transition-state theory on r²SCAN+rVV10 gives the reaction [C5H7O2]* + Mo(C6H6)2 → [C5H7O2]Mo(C6H6)* + C6H6 at a full inhibitor layer of acetylacetone (enol) (bound by Hacac + OH* → C5H7O2* + H2O; 3.6 per nm²), less one molecule per cell, on a-Al2O3 with a surface OH coverage of 7.2 per nm² (1.11 nm² surface unit cell, gas-phase pressure of 10 Pa) (remark: not checked against measurements; a lower path may exist; a structure isn't fully relaxed; an unconfirmed saddle; one patch of a glass that a learned potential made; the slab has a lower form; with estimated vibrations) a log10 of the net rate per site in s⁻¹, ignoring competing reactions (150 °C) of -20.6, a log10 of the net rate per site in s⁻¹, ignoring competing reactions (250 °C) of -16.5 and a log10 of the net rate per site in s⁻¹, ignoring competing reactions (350 °C) of -13.7. r²SCAN+rVV10 predicts that the reaction Si-O + HF → Si-F + H-O of one molecule with one Si-O bond in MgSiO3 glass (single site picked for low TS energy, d(Si–O) = 1.64 Å, attacked Si coordination 4 O, leaving O coordination 1 Si + 2 Mg, angles to the bond at that O = 125°, 141°) (remark: this method missed its lab check on reaction energies; a learned potential made the glass; other bonds change too; the search is unsure in glasses with a metal; the molecule splits at another bond first) has a free energy of reaction (each gas at 1 bar, 25 °C) of -0.56 eV, a free energy of reaction (each gas at 1 bar, 400 °C) of 0.01 eV and a free energy of reaction (each gas at 1 bar, 900 °C) of 0.75 eV.